Within PBEsol+DMFT, Nb6W (R-3) is found to have a largest long-lived d-shell local moment in the paramagnetic state of 0.117 Bohr magnetons, an instantaneous d-shell moment (maximum over sites) of 1.736 Bohr magnetons and a quasiparticle mass renormalization of 1.100. Within rev-vdW-DF2, Pb₄SnS₃Te₂ (#160) is found to have a heat of formation of -0.52 eV per atom. GaAl₂P₃ (#9) (+2% [100] uniaxial strain) was studied in r²SCAN+D3(BJ), where its atomic volume equals 20.4 Å3/atom. Within HSE, W₂Co₂Ni₃ (#65) (remark: doubtful: it includes the strain energy of another functional's geometry) is found to have a heat of formation of 0.12 eV per atom. TiNb3S4Se4 (P3m1) (at 4.5 GPa) was studied in HISS, where its calculated bandgap equals 0.00 eV. Within r²SCAN, Cu₃AgZn₂Si₂Te₈ (#5) is found to have a lattice constant a of 8.517 Å, a b of 12.06 Å, a lattice parameter c of 8.530 Å, a density of 5.707 g/cm³, a ⟨dNN⟩ of 2.577 Å and a cell angle beta (conventional cell) of 90.02 deg. Within GGA-PBEsol, Co₂In₃ (#164) is found to have a density of states within about 0.2 eV of the Fermi energy of 0.940 states/eV per atom, a spin polarization near the Fermi level of -22.57 % and a max. atomic spin moment ms of 0.332 Bohr magnetons. Mg₂Cd₃ZnS₆ (#10) was studied in HSEsol, where its calculated bandgap equals 1.12 eV.